| Formula | Symmetry | System | Functional | Remark | Result |
|---|---|---|---|---|---|
| PbSc2SrO6 | P4/mmm | at 2 GPa | revTPSS | - | DOS within ~0.2 eV of EF 0.948 states/eV per atom |
| fcc Ca | - | -2% uniaxial strain along [001] | PBEsol | - | DOS within ~0.2 eV of EF 1.309 states/eV per atom |
| rock-salt HfC | - | -1% biaxial strain in the (001) plane | PBE+SOC | - | DOS within ~0.2 eV of EF 0.132 states/eV per atom |
| SrTiNi2Bi2 | R3m | - | PBEsol | doubtful | DOS within ~0.2 eV of EF 0.270 states/eV per atom |
| InCd3 | Pm-3m | - | PBE | - | DOS within ~0.2 eV of EF 0.333 states/eV per atom; ⟨vF⟩ 14.66 10⁵ m/s |
| Ni3PtGe2Si2 | Pm | +4.5% biaxial strain in the (001) plane, other dimensions held | PBEsol | - | DOS within ~0.2 eV of EF 0.320 states/eV per atom; strain energy per atom 57.49 meV/atom; average in-plane stress (tensile positive) 13.84 GPa |
| SnCuO2 | P4mm | - | PBE | - | DOS within ~0.2 eV of EF 0.421 states/eV per atom; ⟨vF⟩ 3.472 10⁵ m/s |
| MnRu6Al | P4/mmm | on the lattice of MnNi6Al | PBE | - | DOS within ~0.2 eV of EF 1.013 states/eV per atom; spin polarization around the Fermi energy 3.20 %; largest local magnetic moment (spin contribution) 1.101 μB |
| ordered Co2Hf0.5Zr0.5Si2 | C2/m | - | optB88-vdW | - | DOS within ~0.2 eV of EF 0.509 states/eV per atom |
| Pt3In3Sn2 | Pmm2 | on the lattice of Pt3Cd3Sn2 | PBEsol | - | DOS within ~0.2 eV of EF 0.476 states/eV per atom |
| ordered Hf0.25Ti0.75N | P-6m2 | - | WC | doubtful: the k-mesh, or the interpolation on it, may be too coarse | DOS within ~0.2 eV of EF 0.324 states/eV per atom |
| Nb2AsP | Imm2 | +0.75% uniaxial strain along [001] | PBE | doubtful | DOS within ~0.2 eV of EF 0.202 states/eV per atom |
| Ti3PtSiGe3 | Pm | on the lattice of PtNi3SiGe3 | vdW-DF2 | - | DOS within ~0.2 eV of EF 0.783 states/eV per atom |
| ordered LiCa2Zn0.5Cd0.5 | R-3m | -3% biaxial strain in the (0001) plane | PBEsol | - | DOS within ~0.2 eV of EF 0.903 states/eV per atom; strain energy per atom 8.578 meV/atom; average in-plane stress (tensile positive) -1.837 GPa |
| Ta6CN2 | P312 | +1.6% biaxial strain in the (10-10) plane | r2SCAN+rVV10 | - | DOS within ~0.2 eV of EF 0.290 states/eV per atom |
| V2O2Se | I41md | at 4.5 GPa | LDA | - | DOS within ~0.2 eV of EF 0.842 states/eV per atom; largest local magnetic moment (spin contribution) 0.000 μB |
| AlB2-type YB2 | P6/mmm | -1.5% uniaxial strain along [1-100] | optB88-vdW | - | DOS within ~0.2 eV of EF 0.321 states/eV per atom; ⟨vF⟩ 6.032 10⁵ m/s |
| Zr2NbO6 | I4/mmm | - | r2SCAN+rVV10 | - | DOS within ~0.2 eV of EF 0.517 states/eV per atom |
| ZnNiSe2 | R-3m | -1.6% biaxial strain in the (0001) plane | r²SCAN | - | DOS within ~0.2 eV of EF 0.615 states/eV per atom; ⟨vF⟩ 4.965 10⁵ m/s; strain energy per atom 4.267 meV/atom; average in-plane stress (tensile positive) -2.628 GPa |
| MgSnTe2 | R-3m | at 3 GPa | PBE | - | DOS within ~0.2 eV of EF 0.069 states/eV per atom |
| A15 Nb3Sn | Pm-3n | - | PBEsol | doubtful: the average over energy may be far from the value at the Fermi level itself, and can even change the other way | DOS within ~0.2 eV of EF 1.447 states/eV per atom |
| Al2Pt4CoMn | R-3m | at 15 GPa | PBEsol | - | DOS within ~0.2 eV of EF 0.848 states/eV per atom; spin polarization around the Fermi energy -52.21 %; largest local magnetic moment (spin contribution) 3.567 μB |
| TaSbS5 | I4mm | - | MS2 | - | DOS within ~0.2 eV of EF 0.426 states/eV per atom |
| PtTiS2Se2 | P-3m1 | - | PBE+D3(BJ) | - | DOS within ~0.2 eV of EF 0.231 states/eV per atom |
| Mo | P63/mmc | - | PW91 | - | DOS within ~0.2 eV of EF 1.337 states/eV per atom |
| PtNbSe4 | P2/m | at 4 GPa | PBE+D3(BJ) | - | DOS within ~0.2 eV of EF 0.647 states/eV per atom |
| La2TiFeO6 | R-3 | - | PBE | - | DOS within ~0.2 eV of EF 0.310 states/eV per atom; spin polarization around the Fermi energy -100 %; largest local magnetic moment (spin contribution) 3.374 μB |
| W6Ta | I4/mmm | -1.5% biaxial strain in the (001) plane | r²SCAN | doubtful | DOS within ~0.2 eV of EF 0.319 states/eV per atom |
| SnInCuAu2 | P3m1 | -3% biaxial strain in the (11-20) plane | r²SCAN | - | DOS within ~0.2 eV of EF 0.280 states/eV per atom; strain energy per atom 8.764 meV/atom; average in-plane stress (tensile positive) -2.869 GPa |
| ZrS | P4/nmm | - | MS2 | - | DOS within ~0.2 eV of EF 0.619 states/eV per atom; ⟨vF⟩ 5.030 10⁵ m/s |
| FeB-type HfSi | Pnma | +4.5% shear strain between [001] and [010] | PBEsol | - | DOS within ~0.2 eV of EF 0.221 states/eV per atom; strain energy per atom 9.036 meV/atom; shear stress 3.859 GPa |
| CoRu3 | R-3m | on the lattice of CoCu3 | AM05 | - | DOS within ~0.2 eV of EF 1.119 states/eV per atom; ⟨vF⟩ 4.920 10⁵ m/s |